{"compound": "InGaZnO4 (amorphous, quench rate = 3 K/ps)", "system": "O atom (bonded to 2 In and 2 Ga; 2.73 Å from the defect) at an O vacancy holding one H (charge -1; as H on metal; the missing O was bonded to 3 Ga; nearest metals Ga at 1.7 Å, Ga at 2.0 Å, Ga at 2.2 Å, Ga at 3.0 Å and Zn at 3.3 Å)", "method": "LAK on r2SCAN geometries", "remark": "such values missed their lab check; a learned potential made the glass; metals trap two of the electrons, and in HSE06 such forms are almost never as stable as charge +1", "C_Q (e²qQ/h) of ¹⁷O [MHz]": 4.12}
{"compound": "amorphous In-Zn-O with In:Zn = 5:1", "system": "O atom (bonded to 4 In; to 3 In without the defect; 2.71 Å from the defect) at an O vacancy holding one H (charge +1; as H on metal; the missing O was bonded to 4 In; nearest metals In at 2.0 Å, In at 2.4 Å, In at 2.4 Å, In at 2.9 Å and In at 3.4 Å)", "method": "HSE06 on r2SCAN geometries", "remark": "such values missed their lab check; a learned potential made the glass", "C_Q (e²qQ/h) of ¹⁷O [MHz]": 2.63}